Crystal	Space group	Case	Theory	Remark	Result
monoclinic HfO2	P21/c	C on O's site next to interstitial F	DFT-HSE06	the host may rearrange around C_O–F_i(-1); C_O–F_i can rearrange into a lower defect	net magnetic moment of the defect with charge -1 0 Bohr magnetons
WO$_{3}$	Pbcn	niobium atom occupying a tungsten lattice site	r2SCAN with HSE06 band edges	-	unpaired-electron count n$_{unp}$ at a net charge of +2 1; unpaired-electron count n$_{unp}$ at a net charge of +1 0.00; unpaired-electron count n$_{unp}$ at a net charge of -1 0.00
Si	Fd$\bar{3}$m	boron–vacancy pair moving on the silicon sublattice, diamond-cubic, q = -1, unpaired electrons: 2	DFT-r2SCAN	-	3D migration energy barrier E$_{m}$ 2.23 eV; maximum saddle-point energy of jumps in which the solute moves 2.23 eV
Sr3CrN3	P63/m	(0001) surface, ending in Sr3CrN3 over Sr3CrN3	DFT-r2SCAN	-	surface energy 0.73 J/m^2
C$_{8}$H$_{8}$Cu$_{3}$I$_{3}$N$_{6}$S	P$\bar{1}$	-	r2SCAN+rVV10	-	E$_{hull}$ 205 meV atom⁻¹; cohesive energy per atom 4.49 eV/atom; calculated density 3.30 g cm⁻³; formation energy E$_{f}$ calculated with spin–orbit coupling (SOC) -0.042 eV/atom
tetragonal Mn3Ge	I4/mmm	(001) surface, ending in MnGe over 2 Mn and, on the other side, ending in 2 Mn over MnGe	DFT-r2SCAN	-	surface energy γ̄ (mean of top and bottom surfaces) 1.64 J/m^2; average of the principal surface stresses (mean of both faces, tension positive) -0.2 N/m
ZrTi$_{2}$Al$_{4}$(100) surface	I4/mmm	terminated by 2 Al over ZrTi$_{2}$	DFT-r2SCAN	-	direction-averaged surface stress (tensile positive) 2.6 N/m
tetragonal BaTiO$_{3}$	-	nickel atom occupying a barium lattice site	r2SCAN with HSE06 band edges	further charges may be stable; By its imaginary polar vibration the perfect crystal would distort at 0 K, and these numbers are for the undistorted form	ZPL energy for electron capture by the +1 charge state 1.76 eV; relaxation energy E$_{rel}$ (electron capture, initial charge +1) 0.82 eV; average phonon energy ⟨ħω⟩ for electron trapping at a defect of charge +1 66 meV; lower limit of the Huang-Rhys parameter for electron capture at q = +1 12.5; classical activation energy for non-radiative electron capture by a centre of charge +1 0.27 eV; PL peak position for radiative electron capture by the +1 charge state 0.94 eV
Al$_{17}$O$_{21}$N$_{3}$	P1	nitrogen interstitial	r2SCAN with HSE06 band edges	further charges may be stable	unpaired-electron count n$_{unp}$ at a net charge of +3 0.00; unpaired-electron count n$_{unp}$ at a net charge of +2 1; unpaired-electron count n$_{unp}$ at a net charge of +1 0.00; unpaired-electron count n$_{unp}$ at a net charge of 0 1; unpaired-electron count n$_{unp}$ at a net charge of -1 0.00; unpaired-electron count n$_{unp}$ at a net charge of -3 0.00
Ba7CaIr2O12	R32	(10-11) surface, ending in Ba over O, from the bulk band edges	DFT-r2SCAN	The ionisation energy lies outside the usual range, so it may be wrong	electron affinity (EA) 2.73 eV
Zn$_{2}$GeSiN$_{4}$	I$\bar{4}$	oxygen atom occupying a nitrogen lattice site	r2SCAN with HSE06 band edges	further charges may be stable	unpaired-electron count n$_{unp}$ at a net charge of +1 0.00; unpaired-electron count n$_{unp}$ at a net charge of 0 1
CsBC$_{3}$BrF$_{9}$(100) surface	P2$_{1}$3	terminated by F over 2 F, F and CF, from the bulk band edges	DFT-r2SCAN	-	VBM depth below vacuum 7.79 eV
MgGeTe$_{2}$	R$\bar{3}$m	tellurium monovacancy	DD-RSH-CAM	further charges may be stable	(0/2+) CTL above the VBM 0.46 eV; (0/2+) CTL below the CBM 0.05 eV
Ta$_{3}$Ge	I$\bar{4}$	isolated Ag solute atom	DFT-r2SCAN	it replaces Ta	ΔH$_{sol}$ at saturation 1.52 eV; ΔV 0.2 Å³ per solute atom
Ba3Si2B6O16	P-1	neutral B vacancy, site 2i at 0.47 0.3 0.98, B-rich	DFT-r2SCAN	-	energy of formation 8.80 eV
BaCu6Ge2S8	Pbcm	La on Ba's site, in the growth that favours it most	r2SCAN with HSE06 band edges	further charges may be stable	charge-state +1 formation energy (E$_{F}$ at the VB maximum) -0.17 eV; charge-state 0 formation energy (E$_{F}$ at the VB maximum) 1.57 eV; charge-state -1 formation energy (E$_{F}$ at the VB maximum) 3.13 eV
C$_{10}$H$_{8}$Cl$_{4}$O$_{6}$Pb	C2/c	nitrogen atom occupying an oxygen lattice site, 8f site at (0.12, 0.09, 0.71), in equilibrium with the host's decomposition products	r2SCAN+rVV10 with HSE06 band edges	-	formation energy with the Fermi level at midgap 2.75 eV
maricite-type AgMgVO$_{4}$	-	terbium atom occupying a silver lattice site	DFT-HSE06	4f levels left out	(+/2+) CTL above the VBM 2.08 eV; (+/2+) CTL below the CBM 1.73 eV; (0/+) CTL above the VBM 2.42 eV; (0/+) CTL below the CBM 1.40 eV
Pb$_{2}$CdO$_{2}$I$_{2}$	C2/m	-	DFT-HSE06	-	computed E$_{g}$ (monolayer) 3.45 eV
α-quartz SiO$_{2}$	P3$_{2}$21	complex of a fluorine atom occupying an oxygen lattice site and fluorine in an interstitial position	PBE0	F_i can rearrange into a lower defect	binding energy E$_{b}$ for $\mathrm{F_{O}}^{•}$ + $\mathrm{F_{i}}$′ -> ($\mathrm{F_{O}}$-$\mathrm{F_{i}}$)$^{×}$ (positive = bound) 3.17 eV; binding energy E$_{b}$ for $\mathrm{F_{O}}$′ + $\mathrm{F_{i}}$′ -> ($\mathrm{F_{O}}$-$\mathrm{F_{i}}$)′′ (positive = bound) -0.61 eV
AgNi(CO$_{3}$)$_{2}$(110) surface	C2/c	terminated by a half-occupied layer of O over a half-occupied layer of O and C	r2SCAN+U	-	direction-averaged surface stress (tensile positive) 1.7 N/m
epsilon-AuSn$_{2}$(001) surface	-	terminated by Sn over Au	DFT-r2SCAN	-	vertical relaxation of surface tin (negative towards the centre of the slab) -0.13 Å
BeCdSi$_{2}$P$_{4}$	I$\bar{4}$	antisite silicon on the beryllium sublattice	r2SCAN with HSE06 band edges	further charges may be stable	unpaired-electron count n$_{unp}$ at a net charge of +2 0.00; unpaired-electron count n$_{unp}$ at a net charge of +1 1; unpaired-electron count n$_{unp}$ at a net charge of 0 0.00
Ba$_{2}$PtZn$_{3}$(010) surface	Fmmm	terminated by a half-occupied layer of BaZn$_{2}$ over BaPtZn	DFT-r2SCAN	-	vertical relaxation of surface zinc (negative towards the centre of the slab) -0.11 Å; vertical relaxation of surface barium (negative towards the centre of the slab) -0.16 Å